First-principles data

[r²SCAN+rVV10] one Cs atom on free-standing monolayer 1T-PtSe2 with one Se vacancy in the upper face, at the transition state for passing through: ΔE_def(sheet) = 5.41 eV
[ωB97M-V//ωB97X-D3(BJ)] gas-phase dissociative ionization e⁻ + BCl2(acac) → BCl2⁺ + acac + 2 e⁻, acac: acetylacetonato (remark: not checked against measurements): thermodynamic energy threshold E_thr at 0 K = 13.04 eV
[r²SCAN+rVV10] a-Si₃N₄ with 4.3 NH₂/nm² and 4.3 NH/nm², reaction [C2H3O2]* + HfCl4 → Cl* + [C2H3O2]HfCl3 at a full inhibitor layer of acetic acid (bound by AcOH + NH2* → C2H3O2* + NH3; 4.3 per nm²), less one molecule per cell,, supercell area of 1.16 nm² (remark: one patch of a glass that a learned potential made; the slab has a lower form): reacting Hf···O separation at the transition state = 2.28 Å, reacting Cl···Si separation at the transition state = 2.31 Å, reacting Hf···Cl separation at the transition state = 2.66 Å, reacting O···Si separation at the transition state = 1.95 Å
[r²SCAN+rVV10 + harmonic transition-state theory on rescaled r²SCAN geometries and vibrations] orthorhombic IrSi (Pnma), Cᵢ diffusion, [010] direction, where diffusivity is lowest (remark: not checked against measurements): log₁₀[D(100 °C)/(m² s⁻¹)] = -27.8, log₁₀[D(400 °C)/(m² s⁻¹)] = -18.2, log₁₀[D(800 °C)/(m² s⁻¹)] = -13.7, effective activation energy of diffusivity, −kB d(ln D)/d(1/T), at 400 °C = 1.60 eV, base-10 logarithm of the Arrhenius prefactor for diffusion in m²/s at 400 °C = -6.2
[vdW-DF2] AlMe2(OiPr) adsorbed on Mo(110), with half a layer of O in threefold hollows (2×1), coverage 0.89 per nm², intact (remark: at best metastable, as a reacted form is lower in r2SCAN+rVV10): shortest interfacial Al-O bond, adsorbate Al to substrate O = 1.89 Å
[r²SCAN+rVV10] tetragonal (P42/nmc) ZrO₂ doped with La on 6.25% of the cation sites, with compensating vacancies on 1.56% and uncompensated vacancies on 3.12% of the O sites, zero stress, one Zr₃₀La₂O₆₁ special quasirandom structure (SQS): volume per cation site = 34.10 Å3
[HSE06 on r²SCAN geometries] amorphous indium gallium zinc oxide with an atomic ratio of In:Ga:Zn = 5:1:3, In atom (bonded to 6 O at 2.12 to 2.41 Å), defect-free quenched configuration #3 (remark: such values missed their lab check, which had only other elements; a learned potential made the glass): C_Q (e²qQ/h) of ¹¹⁵In = 165 MHz
[r²SCAN+rVV10] fluorinated β-Ga2O3(010), with 11.6 F per nm², ligand transfer F* + SiHCl(CH3)2 → Cl* + SiHF(CH3)2, which hands Cl to a top Ga atom (originally bonded to 3 F and 2 O), 1.37 nm² cell (remark: the surface is metastable, as it has a lower form): interatomic Cl-Ga distance in the activated complex (bond made by the reaction) = 2.26 Å, interatomic Si-F distance in the activated complex (bond made by the reaction) = 1.87 Å, Si-Cl separation at the saddle point (bond broken in the reaction) = 2.62 Å, lower bound on the imaginary frequency of the transition state = 101 cm^-1
[DFT-r2SCAN] cubic Cu (Fm3̄m), brittle cleavage along a (111) sheet of As solutes occupying Cu lattice sites, Γ_As = 4.52 nm⁻² (1 per 4 primitive 2D cells), cell charge q = 0, cleaved between atomic planes spaced by 2.06 Å: rigid-body separation energy E_sep at a crack opening of 0.25 Å = 0.210 J m-2, rigid-body separation energy E_sep at a crack opening of 0.45 Å = 0.526 J m-2, rigid-body separation energy E_sep at a crack opening of 0.65 Å = 0.850 J m-2, rigid-body separation energy E_sep at a crack opening of 0.9 Å = 1.209 J m-2, rigid-body separation energy E_sep at a crack opening of 1.4 Å = 1.711 J m-2, rigid-body separation energy E_sep at a crack opening of 2.2 Å = 2.081 J m-2
[DFT-PBEsol] O-covered Pt(111) surface at θ = 0.25 ML (remark: the added element's arrangement is assumed): electron work function = 5.82 eV
[r²SCAN ΔSCF on r²SCAN+rVV10 geometries] bare Ru(0001), surface Ru atom (bonded to H and 9 Ru, and to Si of the adsorbate; 0.1 Å above the adsorbate-free surface's top heavy atom; one of 2 alike) beside reacted SiH3(NEt2) (split into C4H10NSi (on Ru) and 3 × H (on Ru)), coverage 0.99 per nm² (remark: its lab check passed, but had no case like this; other products may be lower): binding energy Eb of the ruthenium 3d5/2 level with respect to the Fermi energy after calibration to one experimental line = 279.63 eV, Ru 3d5/2 relative binding energy (substrate line set to zero) = -0.37 eV, Ru 3d5/2 XPS shift due to initial-state effects, measured from the substrate's own peak = -0.39 eV, Ru 3d5/2 final-state shift vs. the substrate line = 0.02 eV
[rev-vdW-DF2//r²SCAN+rVV10] dicobalt hexacarbonyl tert-butylacetylene adsorbed on chlorinated monoclinic HfO2(-111), with 2.3 terminal Cl and 6.9 bridging Cl per nm², adsorbed without dissociation, 0.76/nm² (remark: not checked against measurements): ΔE_ads (negative means binding) = -0.68 eV